Calculated properties

* Ag3HfNaTe4 in P-43m, +1.6% uniaxial strain along [001]: GLLB-SC electron band mass 0.35 m₀
* Co2Cu2O6Te in C2/m: LDA+U maximum spin magnetic moment on a single atom 2.619 μB
* CoNiSi2 in Pmn21, +1.8% shear strain between [010] and [001]: PBEsol calculated energy band gap 0.00 eV
* LaNi4Al2 in I4/mmm: BEEF-vdW D(E) averaged from about 0.2 eV below to about 0.2 eV above EF 0.630 states/eV per atom
* Hf4N4O6TiZr in Cm, at 6 GPa: M06-2X calculated energy band gap 6.44 eV
* MnTe2 in Cmce: rev-vdW-DF2 net magnetization 0.91 μ_B/atom
* La4PtO8 in Cmmm: PBEsol (remark: doubtful) orientationally averaged effective hole mass (harmonic average) 6.897 m₀
* GaVO4 in C2/m: PET-OMat-S (machine-learned potential) frequency of the lowest Γ-point optical mode (negative values denote imaginary frequencies) 111.8 cm^-1